A (001)-oriented surface of MoW3Te12O48 (No. 2) was studied in DFT (r2SCAN) (remark: may be polar), where its surface energy σ equals 1.27 J m⁻².

A (210)-oriented surface of Co-Al compound Co14Al (No. 136) was studied in DFT (r2SCAN), where its surface energy σ equals 2.34 J m⁻².